Relaxed structures from a DFT study of Ge on Sb's site at the Ga core of the 30° Shockley partial in GaSb (F-43m)

They can include metastable forms and reference structures, such as a clean host or a free molecule. Learned potentials proposed many of the starting structures, and made any amorphous part.

The defect in the dipole's cell (Ga288GeSb287), relaxed in r2SCAN:
576
Lattice="23.1983 -21.2788 1.0439 21.9976 21.2788 -0.9209 0 0 17.3492" pbc="T T T"
Sb 13.516 10.183 -0.389
Ga 31.09 11.045 -0.296
Ga 16.042 11.056 -0.25
Sb 18.606 6.639 -0.198
Sb 26.145 6.624 -0.16
Ga 21.119 7.511 -0.164
Ga 28.65 7.496 -0.203
Sb 28.599 10.149 -0.225
Sb 21.088 10.168 -0.179
Ga 23.598 11.043 -0.173
Sb 16.069 13.721 -0.219
Ga 26.098 14.584 -0.166
Sb 23.713 3.086 -0.077
Ga 18.673 3.984 -0.126
Ga 26.21 3.971 -0.1
Sb 23.596 13.702 -0.136
Ga 18.593 14.597 -0.146
Sb 26.122 17.242 -0.088
Sb 18.658 17.256 -0.056
Ga 21.181 18.154 -0.03
Sb 14.018 -0.483 0.149
Ga 16.462 0.449 0.058
Ga 23.832 0.433 0.054
Ga 14.036 -3.148 0.305
Ga 29.067 -3.091 0.265
Sb 31.691 -7.5 0.434
Sb 34.226 -3.873 0.435
Ga 11.611 -6.834 0.504
Ga 34.209 -6.559 0.535
Sb 11.628 -4.219 0.508
Sb 9.083 -7.597 0.642
Ga 6.611 -3.133 0.769
Ga 36.771 -3.026 0.929
Sb 6.651 -0.454 0.931
Ga 4.215 0.481 1.044
Sb 44.596 -0.458 1.181
Ga 42.119 0.448 1.25
Sb 4.566 3.123 1.303
Sb 36.926 -0.381 1.411
Ga 7.121 3.991 1.372
Sb 7.179 6.653 1.477
Ga 37.303 4.069 1.622
Sb 37.321 6.704 1.702
Ga 9.716 7.503 1.69
Sb 12.36 3.045 1.83
Sb 32.348 10.158 1.836
Ga 12.255 11.101 1.752
Sb 34.818 3.25 1.86
Ga 14.866 3.977 1.948
Sb 14.811 6.637 1.861
Sb 29.93 6.643 1.949
Sb 17.311 10.178 1.932
Sb 10.367 -0.676 2.002
Ga 29.96 3.99 2.023
Sb 22.378 6.626 2.014
Ga 17.33 7.518 1.955
Ga 24.883 7.5 2.007
Ga 32.456 7.503 1.958
Sb 24.848 10.156 1.992
Ga 27.351 11.029 1.954
Ga 19.828 11.053 1.987
Sb 19.842 13.712 2.026
Sb 27.336 13.683 1.983
Ga 22.353 14.594 2.043
Sb 32.522 -0.427 2.136
Sb 19.944 3.092 2.067
Sb 27.474 3.091 2.071
Ga 22.447 3.971 2.079
Sb 22.403 17.253 2.133
Ga 24.91 18.15 2.109
Sb 25.135 -0.452 2.213
Ga 20.097 0.442 2.243
Ga 27.628 0.439 2.172
Ga 22.761 -17.265 2.347
Sb 17.61 -0.45 2.288
Ga 12.735 0.437 2.262
Sb 20.258 -18.165 2.384
Sb 22.829 -14.61 2.431
Ga 25.34 -13.724 2.44
Ga 22.828 -6.642 2.441
Sb 22.77 -3.987 2.371
Ga 17.753 -3.105 2.396
Ga 25.273 -3.104 2.376
Ga 17.817 -13.715 2.504
Sb 17.847 -11.064 2.527
Sb 25.367 -11.066 2.473
Ga 20.343 -10.181 2.475
Ga 27.882 -10.184 2.519
Sb 20.326 -7.526 2.458
Sb 27.877 -7.524 2.493
Ga 15.311 -6.668 2.538
Sb 15.272 -4.011 2.482
Sb 30.354 -3.974 2.478
Ga 32.862 -3.043 2.531
Ga 30.392 -6.634 2.575
Ga 10.338 -3.266 2.614
Sb 32.94 -11.095 2.684
Ga 12.842 -10.233 2.679
Sb 12.835 -7.588 2.695
Sb 35.476 -7.498 2.739
Ga 34.803 0.733 2.668
Ga 7.832 -6.72 2.826
Sb 7.843 -4.075 2.883
Ga 38.008 -6.648 2.981
Ga 8.112 0.453 2.991
Sb 38.062 -3.986 3.072
Ga 40.611 -3.123 3.165
Sb 3.051 -0.459 3.217
Ga 0.577 0.456 3.286
Sb 40.882 -0.469 3.402
Ga 38.415 0.405 3.509
Sb 8.431 3.069 3.527
Sb 38.528 3.093 3.737
Ga 10.998 3.886 3.921
Sb 10.994 6.577 3.892
Ga 35.923 7.492 3.859
Sb 13.516 10.182 3.949
Ga 33.631 4.343 3.99
Ge 33.589 6.76 3.975
Ga 13.515 7.503 4.003
Ga 31.115 11.043 4.021
Sb 18.6 6.632 4.141
Ga 28.653 7.501 4.114
Sb 28.612 10.158 4.107
Ga 16.039 11.063 4.088
Sb 16.059 13.731 4.122
Sb 16.151 3.091 4.16
Sb 31.252 3.118 4.162
Ga 18.667 3.974 4.215
Ga 26.21 3.97 4.232
Sb 26.15 6.625 4.171
Ga 21.113 7.508 4.175
Sb 21.088 10.166 4.157
Ga 23.598 11.046 4.163
Sb 23.607 13.706 4.199
Ga 18.584 14.598 4.197
Ga 26.113 14.59 4.169
Sb 26.159 17.252 4.246
Ga 31.286 0.44 4.313
Sb 23.717 3.088 4.257
Sb 18.639 17.257 4.295
Ga 21.159 18.152 4.314
Sb 21.394 -0.451 4.397
Sb 28.818 -0.445 4.394
Ga 16.293 0.445 4.427
Ga 23.881 0.436 4.374
Sb 23.996 -18.159 4.51
Ga 26.518 -17.259 4.523
Ga 21.507 -3.105 4.53
Sb 13.792 -0.477 4.543
Ga 19.01 -17.27 4.569
Sb 19.075 -14.613 4.648
Sb 26.593 -14.603 4.613
Ga 21.574 -13.725 4.607
Sb 21.596 -11.067 4.64
Ga 24.102 -10.183 4.638
Sb 24.089 -7.525 4.62
Ga 19.068 -6.653 4.628
Ga 26.599 -6.646 4.647
Sb 19.016 -3.997 4.562
Sb 26.547 -3.99 4.567
Ga 14.009 -3.128 4.645
Ga 29.054 -3.09 4.609
Ga 29.117 -13.722 4.679
Sb 29.155 -11.058 4.702
Ga 16.579 -10.202 4.703
Sb 16.576 -7.547 4.691
Sb 14.106 -11.135 4.799
Ga 31.681 -10.175 4.825
Sb 31.697 -7.498 4.769
Ga 11.549 -6.657 4.847
Sb 34.245 -3.874 4.768
Ga 34.218 -6.56 4.869
Sb 11.523 -3.985 4.86
Sb 9.075 -7.584 4.976
Ga 6.671 -3.146 5.1
Ga 36.813 -3.07 5.245
Sb 6.917 -0.478 5.208
Ga 34.892 0.725 5.178
Ga 4.418 0.453 5.335
Sb 44.508 -0.457 5.552
Ga 42.029 0.451 5.636
Sb 4.594 3.112 5.629
Sb 37.173 -0.453 5.693
Ga 7.136 3.983 5.691
Sb 7.19 6.648 5.802
Ga 37.329 4.072 5.922
Sb 34.852 3.227 6.048
Sb 37.333 6.706 5.965
Ga 9.722 7.503 6.021
Ga 32.453 7.508 6.014
Ga 12.255 11.103 6.089
Sb 12.321 3.027 6.186
Sb 14.798 6.621 6.204
Sb 32.348 10.161 6.174
Ga 14.847 3.953 6.293
Ga 29.949 3.997 6.292
Sb 22.38 6.626 6.349
Sb 29.933 6.65 6.266
Ga 17.32 7.508 6.293
Ga 24.885 7.499 6.337
Sb 17.308 10.17 6.266
Sb 24.847 10.154 6.327
Ga 19.827 11.046 6.322
Ga 27.35 11.024 6.283
Sb 27.33 13.677 6.326
Sb 32.748 -0.37 6.415
Sb 19.949 3.093 6.402
Sb 27.466 3.092 6.408
Ga 22.451 3.972 6.414
Sb 19.846 13.706 6.358
Ga 22.357 14.593 6.375
Ga 24.92 18.156 6.432
Ga 20.124 0.442 6.539
Sb 22.413 17.252 6.458
Sb 17.644 -0.455 6.559
Sb 25.099 -0.455 6.578
Ga 27.578 0.439 6.55
Sb 20.242 -18.163 6.725
Ga 22.75 -17.264 6.689
Sb 22.766 -3.989 6.714
Ga 17.755 -3.109 6.719
Ga 25.268 -3.107 6.716
Sb 22.823 -14.607 6.77
Ga 17.827 -13.711 6.823
Ga 25.334 -13.716 6.78
Sb 25.368 -11.058 6.81
Ga 20.344 -10.179 6.814
Sb 20.324 -7.525 6.801
Sb 27.887 -7.514 6.829
Ga 22.825 -6.644 6.782
Sb 15.276 -4.015 6.801
Sb 30.378 -3.953 6.808
Ga 12.569 0.421 6.762
Sb 17.849 -11.06 6.861
Ga 12.841 -10.236 6.949
Ga 27.885 -10.175 6.859
Ga 15.317 -6.671 6.86
Ga 30.406 -6.618 6.908
Ga 32.892 -3.005 6.852
Sb 32.942 -11.096 7.02
Sb 12.838 -7.593 6.957
Sb 35.471 -7.497 7.081
Ga 10.308 -3.261 7.138
Ga 7.825 -6.731 7.167
Ga 38.001 -6.645 7.332
Sb 7.819 -4.089 7.258
Sb 38.044 -3.981 7.438
Ga 40.587 -3.112 7.516
Sb 3.107 -0.452 7.478
Ga 7.939 0.479 7.497
Ga 0.63 0.458 7.562
Sb 10.291 -0.668 7.751
Sb 40.764 -0.449 7.798
Ga 38.275 0.486 7.945
Sb 8.393 3.092 7.884
Sb 38.503 3.143 8.085
Sb 10.983 6.584 8.234
Ga 36.103 7.547 8.173
Ga 10.976 3.898 8.271
Ga 33.654 4.021 8.289
Sb 33.611 6.674 8.262
Ga 13.509 7.504 8.342
Sb 13.516 10.183 8.285
Ga 31.091 11.043 8.341
Ga 28.651 7.496 8.433
Sb 28.601 10.15 8.443
Ga 16.042 11.056 8.424
Sb 16.17 3.088 8.496
Sb 31.183 3.128 8.478
Ga 18.673 3.984 8.549
Sb 18.606 6.639 8.477
Sb 26.147 6.625 8.505
Ga 21.118 7.511 8.511
Sb 21.088 10.168 8.495
Ga 23.598 11.043 8.5
Sb 16.069 13.721 8.454
Sb 23.596 13.702 8.538
Ga 18.593 14.596 8.528
Ga 26.098 14.584 8.506
Ga 31.408 0.487 8.556
Sb 23.713 3.086 8.597
Ga 26.209 3.972 8.568
Sb 26.122 17.242 8.587
Sb 18.659 17.256 8.618
Ga 21.181 18.154 8.644
Sb 21.341 -0.45 8.748
Sb 28.915 -0.442 8.69
Ga 16.461 0.449 8.733
Ga 23.831 0.433 8.727
Sb 24.008 -18.159 8.837
Ga 26.529 -17.262 8.848
Sb 14.018 -0.483 8.824
Ga 19.009 -17.267 8.914
Sb 26.598 -14.605 8.941
Ga 21.569 -13.725 8.946
Sb 19.002 -3.99 8.901
Sb 26.555 -3.983 8.902
Ga 21.496 -3.103 8.868
Ga 29.067 -3.091 8.939
Sb 19.066 -14.61 8.981
Ga 29.125 -13.733 9.009
Sb 21.599 -11.067 8.977
Sb 29.156 -11.065 9.037
Ga 16.584 -10.193 9.038
Ga 24.105 -10.181 8.976
Sb 16.564 -7.538 9.03
Sb 24.095 -7.523 8.956
Ga 19.058 -6.646 8.967
Ga 26.606 -6.641 8.982
Ga 14.036 -3.148 8.978
Sb 14.09 -11.076 9.126
Sb 31.691 -7.5 9.108
Sb 34.226 -3.875 9.108
Ga 31.68 -10.178 9.161
Ga 11.611 -6.834 9.173
Ga 34.21 -6.56 9.209
Sb 11.628 -4.219 9.182
Sb 9.083 -7.598 9.308
Ga 6.611 -3.133 9.444
Ga 36.772 -3.034 9.603
Sb 6.651 -0.453 9.606
Ga 4.215 0.481 9.719
Sb 44.596 -0.458 9.856
Ga 42.119 0.447 9.923
Sb 4.565 3.123 9.977
Ga 7.121 3.991 10.047
Sb 36.933 -0.391 10.085
Sb 7.178 6.652 10.152
Ga 37.314 4.055 10.298
Sb 37.349 6.693 10.334
Ga 9.715 7.503 10.365
Ga 12.255 11.1 10.427
Sb 12.36 3.045 10.504
Sb 34.83 3.219 10.498
Sb 14.811 6.637 10.536
Ga 32.375 7.554 10.453
Sb 32.343 10.195 10.497
Ga 14.866 3.977 10.623
Sb 29.895 6.635 10.608
Ga 17.33 7.518 10.63
Sb 17.311 10.178 10.607
Ga 27.349 11.03 10.62
Sb 10.367 -0.676 10.678
Sb 19.944 3.093 10.742
Sb 27.469 3.09 10.741
Ga 29.958 3.98 10.676
Sb 22.381 6.626 10.688
Ga 24.887 7.501 10.675
Sb 24.847 10.156 10.665
Ga 19.828 11.053 10.661
Sb 19.842 13.712 10.701
Sb 27.336 13.684 10.656
Ga 22.354 14.594 10.718
Sb 32.519 -0.434 10.806
Ga 27.626 0.437 10.844
Ga 22.448 3.972 10.753
Sb 22.404 17.253 10.808
Ga 24.911 18.15 10.783
Sb 25.133 -0.452 10.887
Ga 12.735 0.437 10.936
Ga 20.097 0.443 10.917
Ga 22.762 -17.265 11.02
Sb 22.77 -3.986 11.045
Ga 25.273 -3.105 11.049
Sb 17.61 -0.45 10.963
Sb 20.259 -18.166 11.056
Sb 22.828 -14.61 11.103
Ga 25.339 -13.725 11.114
Sb 25.367 -11.066 11.147
Ga 20.347 -10.179 11.148
Sb 20.328 -7.525 11.131
Ga 22.829 -6.642 11.115
Ga 17.753 -3.105 11.07
Ga 17.842 -13.713 11.17
Sb 17.85 -11.061 11.196
Ga 27.882 -10.185 11.194
Sb 27.876 -7.526 11.168
Ga 15.313 -6.667 11.21
Ga 30.392 -6.636 11.25
Sb 15.272 -4.01 11.156
Sb 30.352 -3.977 11.152
Ga 32.862 -3.05 11.205
Ga 12.852 -10.232 11.331
Ga 10.338 -3.267 11.288
Ga 34.808 0.709 11.34
Sb 32.94 -11.095 11.359
Sb 12.835 -7.587 11.366
Sb 35.476 -7.499 11.414
Ga 7.833 -6.724 11.494
Sb 7.844 -4.078 11.557
Ga 38.009 -6.652 11.656
Sb 38.064 -3.99 11.746
Ga 8.111 0.452 11.666
Ga 40.613 -3.126 11.839
Sb 3.05 -0.459 11.892
Ga 0.577 0.456 11.96
Sb 40.887 -0.471 12.077
Ga 38.418 0.395 12.185
Sb 8.431 3.069 12.201
Sb 38.537 3.085 12.411
Ga 36.111 7.552 12.526
Ga 10.998 3.886 12.596
Sb 10.994 6.577 12.566
Sb 13.516 10.182 12.624
Ga 33.634 4.171 12.663
Sb 33.588 6.777 12.654
Ga 13.514 7.503 12.678
Ga 31.102 11.045 12.694
Sb 16.152 3.091 12.835
Sb 31.213 3.093 12.835
Sb 18.602 6.632 12.815
Sb 26.148 6.625 12.845
Ga 21.116 7.508 12.849
Ga 28.646 7.512 12.787
Sb 21.089 10.166 12.832
Sb 28.603 10.164 12.782
Ga 23.599 11.045 12.838
Ga 16.039 11.063 12.764
Sb 16.059 13.73 12.797
Ga 26.113 14.59 12.843
Sb 23.718 3.089 12.932
Ga 18.667 3.975 12.89
Ga 26.212 3.97 12.907
Sb 23.607 13.705 12.873
Ga 18.584 14.597 12.873
Sb 26.159 17.251 12.92
Ga 23.881 0.437 13.048
Ga 31.281 0.414 12.987
Sb 18.639 17.256 12.971
Ga 21.159 18.152 12.989
Sb 28.809 -0.453 13.068
Sb 21.395 -0.449 13.071
Ga 16.293 0.445 13.102
Sb 23.996 -18.16 13.184
Ga 19.018 -17.272 13.244
Ga 26.518 -17.26 13.198
Sb 19.018 -3.993 13.236
Sb 26.544 -3.993 13.242
Ga 21.509 -3.103 13.204
Sb 13.792 -0.478 13.218
Sb 19.08 -14.615 13.322
Sb 26.591 -14.603 13.288
Ga 21.578 -13.725 13.282
Sb 21.597 -11.067 13.315
Ga 24.102 -10.183 13.312
Sb 24.088 -7.526 13.294
Ga 19.074 -6.648 13.302
Ga 26.598 -6.648 13.321
Ga 14.01 -3.129 13.32
Ga 29.051 -3.097 13.284
Ga 29.116 -13.722 13.354
Sb 29.155 -11.058 13.377
Ga 16.602 -10.188 13.378
Sb 16.581 -7.537 13.365
Sb 31.697 -7.499 13.444
Sb 34.245 -3.877 13.443
Sb 14.117 -11.091 13.472
Ga 31.681 -10.176 13.5
Ga 11.55 -6.659 13.522
Ga 34.218 -6.562 13.543
Sb 11.524 -3.987 13.534
Sb 9.075 -7.583 13.65
Ga 6.673 -3.149 13.774
Ga 36.815 -3.077 13.92
Sb 6.917 -0.48 13.883
Ga 34.897 0.705 13.854
Ga 4.418 0.453 14.01
Sb 44.509 -0.458 14.228
Ga 42.03 0.45 14.312
Sb 4.594 3.111 14.304
Sb 37.181 -0.461 14.371
Ga 7.136 3.983 14.365
Sb 7.189 6.647 14.476
Ga 37.342 4.059 14.595
Sb 37.36 6.696 14.676
Ga 9.722 7.502 14.695
Sb 34.873 3.199 14.759
Ga 12.255 11.102 14.764
Sb 12.321 3.026 14.861
Sb 14.799 6.621 14.879
Ga 32.369 7.564 14.877
Sb 17.308 10.17 14.941
Sb 32.341 10.203 14.864
Ga 14.847 3.953 14.968
Ga 29.949 3.984 14.988
Sb 22.383 6.626 15.025
Sb 29.888 6.639 14.955
Ga 17.321 7.508 14.967
Ga 24.889 7.499 15.017
Sb 24.846 10.154 15.003
Ga 19.827 11.046 14.997
Ga 27.348 11.026 14.966
Sb 19.846 13.706 15.034
Sb 27.33 13.678 15.002
Ga 22.358 14.592 15.05
Sb 32.746 -0.375 15.092
Sb 19.95 3.093 15.077
Sb 27.463 3.09 15.085
Ga 22.452 3.972 15.09
Sb 22.413 17.252 15.133
Ga 24.92 18.155 15.106
Sb 17.644 -0.455 15.234
Ga 20.125 0.443 15.214
Ga 27.577 0.436 15.228
Sb 25.098 -0.456 15.253
Sb 20.244 -18.164 15.402
Ga 22.752 -17.264 15.364
Sb 22.822 -14.607 15.447
Sb 22.766 -3.988 15.389
Ga 17.756 -3.109 15.394
Ga 25.268 -3.107 15.391
Ga 12.569 0.421 15.437
Ga 17.85 -13.709 15.506
Ga 25.333 -13.716 15.456
Sb 17.851 -11.059 15.541
Sb 25.368 -11.058 15.485
Ga 20.348 -10.178 15.49
Ga 27.885 -10.176 15.534
Sb 20.325 -7.524 15.476
Sb 27.886 -7.515 15.504
Ga 15.319 -6.67 15.537
Ga 22.826 -6.643 15.458
Sb 15.276 -4.015 15.476
Sb 30.376 -3.955 15.484
Ga 32.891 -3.01 15.527
Ga 12.852 -10.234 15.645
Sb 12.838 -7.591 15.634
Ga 30.406 -6.62 15.583
Sb 32.942 -11.096 15.695
Sb 35.471 -7.497 15.756
Ga 7.826 -6.735 15.847
Ga 10.309 -3.263 15.813
Sb 7.82 -4.092 15.933
Ga 38.001 -6.646 16.008
Sb 38.044 -3.982 16.116
Ga 40.587 -3.113 16.191
Sb 3.107 -0.452 16.153
Ga 0.63 0.457 16.238
Ga 7.939 0.479 16.171
Sb 10.291 -0.669 16.424
Sb 40.765 -0.45 16.474
Ga 38.276 0.487 16.625
Sb 8.393 3.092 16.558
Sb 38.505 3.144 16.768
Ga 10.976 3.897 16.945
Sb 10.984 6.584 16.908
Ga 36.103 7.546 16.873
Ga 33.656 4.021 16.988
Sb 33.614 6.674 17.022
Ga 13.509 7.504 17.016
Ga 31.408 0.487 17.235
Sb 16.17 3.088 17.171
Sb 31.185 3.128 17.17
Sb 21.341 -0.45 17.423
Sb 28.915 -0.442 17.367
Sb 24.008 -18.16 17.513
Ga 26.529 -17.262 17.523
Ga 21.496 -3.103 17.543
Ga 19.01 -17.267 17.59
Sb 26.599 -14.605 17.616
Ga 21.569 -13.725 17.625
Sb 24.096 -7.523 17.631
Ga 19.058 -6.646 17.642
Sb 19.002 -3.99 17.577
Sb 26.555 -3.983 17.577
Sb 19.067 -14.61 17.671
Ga 29.125 -13.733 17.684
Sb 21.6 -11.067 17.654
Sb 29.157 -11.065 17.712
Ga 16.584 -10.194 17.719
Ga 24.105 -10.181 17.652
Sb 16.564 -7.539 17.708
Ga 26.606 -6.641 17.657
Sb 14.09 -11.077 17.819
Ga 31.68 -10.177 17.835
